PBE+SOC run on ordered Sn₀.₃₇₅Si₀.₁₂₅Ge₀.₅ (space group P4̄3m, cubic) finished: calculated band gap = 0.00 eV
PBE+D2 run on ordered ZnS₀.₅Se₀.₅ (space group P3m1, trigonal), neutral vacant selenium site (VSe) (site 2 of 3), 36-atom host supercell finished: calculated largest energy gap near the Fermi level = 1.359 eV, calculated occupied-unoccupied gap = 1.359 eV